Calculated properties

Formula, Case, Theory, Zero-point correction to E_a from the adsorbed state [eV], ZPE contribution to the saddle-point energy relative to the separated reactants [eV], Zero-point energy correction to the adsorption energy before reaction [eV], "ZPE correction to the reaction energy, separated reactants → product [eV]"
"2×1-reconstructed Si(001) with rebonded SB steps, otherwise H-terminated", "reaction Si2H6(g) → SiH3* + SiH3* (dissociative adsorption) at two neighbouring rebonded atoms at a step's foot (bare Si and bare Si), 4.73 nm² slab cell", r2SCAN+rVV10, -0.01, 0.00, 0.01, 0.05